{"compound": "Al on Ga's site with added H near the interface of amorphous Al2O3 on β-Ga2O3(-201)", "system": "distance into β-Ga₂O₃ from interface 1: 2.3 Å", "method": "HISS", "remark": "one site in one model; shallow levels aren't counted; its depth differs with its charge", "stable charge across the gap of β-Ga2O3 [e]": 1}